At the HISS level, orthorhombic ordered CdSe0.125Te0.875 [Pmm2] (on the lattice of Hg8SeTe7) shows a computed minimum direct band gap of 1.779 eV. According to GW (G0W0@HSE06), tetragonal ordered In0.2Al0.8P0.2Sb0.8 [I-4] has a computed VBM–CBM gap of 1.84 eV. According to DFT-r2SCAN, trigonal Cu6Hf2TaAs6 [P-31m] (+3% biaxial strain in the (11-20) plane, other dimensions held) has a N(E) within ~0.4 eV of EF of 0.362 states/eV per atom, a strain energy per atom of 24.32 meV atom⁻¹ and an average in-plane stress (tensile positive) of 7.434 GPa. At the DFT-PBEsol level, rhombohedral CoCu3Al3 [R3m] shows a net spin moment of 0.10 μB per atom. According to DFT-r2SCAN, monoclinic PbCdF4 [C2/m] (on the lattice of PbCuF4) has a computed VBM–CBM gap of 3.26 eV. At the PET-OMat-S (machine-learned potential) level, trigonal Ca2H3Br [P-3m1] (+1.6% uniaxial strain along [0001], other dimensions held) shows a strain energy per atom of 1.058 meV atom⁻¹ and a longitudinal stress in uniaxial tension (+) or compression (−) of 1.413 GPa. At the EAM (force field) level, monoclinic TiTa2W4 [C2/m] shows a bulk modulus B0 of 233 GPa. According to DFT (LDA), trigonal HfNbSi2C4 [P3m1] has a N(E) within ~0.2 eV of EF of 0.374 states/eV per atom.